When the (001) rock-salt MgS surface (Fm-3m) (film thickness 7.8 Å) is calculated with HSE06@PBE, the CBM depth below vacuum is 2.45 eV. We ran HSE06@PBE on a (0001) slab of yttrium oxide Y2O3 (R-3c) (film thickness 7.5 Å) and found that its CBM depth below vacuum is 1.13 eV. As measured, Y2O3 (Ia-3) has an electron affinity of 1.84 eV.